Crystal	Space group	Case	Theory	Remark	Result
RbBi2Br7(100) surface	P-1	14.7 Å thick film	HSE06	-	theoretical bandgap 3.2 eV
MgCd2SnO4	Amm2	neutral native magnesium interstitial (Mg_{i}), 32-atom simulation cell, with respect to the elemental phases	PET-OMat-S+D3(BJ) (machine-learned potential)	doubtful: a label or description may not fit the structure that was computed	energy of formation -0.8 eV
indium sulphide(10-10) surface	R-3c	3.8 Å thick film	HSE06	-	γ_surf 0.1 J/m²
SrNi2Ge	P63/mmc	neutral missing nickel atom (v_{Ni}), supercell of 32 atoms	r2SCAN	-	average outward relaxation of the first-neighbor shell around the defect 0.001 angstrom; greatest distance moved by any host atom 0.156 angstrom
Co2Ni3Si10	I4/mmm	Sb substituting for Si (site 3 of 3), 10% Sb	PBEsol+DMFT	-	maximum long-time d-shell magnetic moment in the paramagnetic phase 0.052 μB; max. instantaneous d moment 1.286 μB
Mn2RuC6N6	P-31m	neutral hydrogen in an interstitial position (H_{i}), supercell of 30 atoms	M06-SX	-	theoretical widest DOS gap near the Fermi level E_F 2.641 eV; theoretical E_LUMO − E_HOMO 2.641 eV; total spin moment per cell 1 μB; highest spin moment of any atom 4.625 μB
Nb2WMoSe8	P1	neutral Se vacancy (site 5 of 8), 24-atom cell	r2SCAN	doubtful: the average over energy may be far from the value at the Fermi level itself, and can even change the other way	density of states within about 0.4 eV of the Fermi energy 0.335 states/eV per atom
zirconium boride	P-3m1	molybdenum replacing zirconium (Mo_{Zr}), substituted fraction x = 1/18	r²SCAN+D3(BJ)-ATM	-	density of states within about 0.4 eV of the Fermi energy 0.147 states/eV per atom
AuCu	I41/amd	(110) surface, 12.0 Å film	vdW-DF3-opt2	-	workfunction 5.0 eV
Ca4N2ClI	R-3m	As substituting for N, 1 in 8	M06-SX	-	theoretical widest DOS gap near the Fermi level E_F 2.859 eV; theoretical E_LUMO − E_HOMO 2.859 eV
Mg2Nb2O7	C2/m	-	N12-SX	-	theoretical minimum direct band gap 5.426 eV
Rh5CuAl6(001) surface	Immm	19.1 Å thick film	HSE06	-	theoretical bandgap 0.0 eV